The (101) surface of tetragonal dizirconium silicide (Zr2Si) in I4/mcm (8.2 Å thick film) was studied in RPBE, where its density of states within about 0.2 eV of the Fermi level equals 0.840 states/eV per atom.
Within PBE, the (100) surface of Ni2GaSb in Pmn21 (3.7 Å film) is found to have a density of states within about 0.2 eV of the Fermi level of 0.691 states/eV per atom.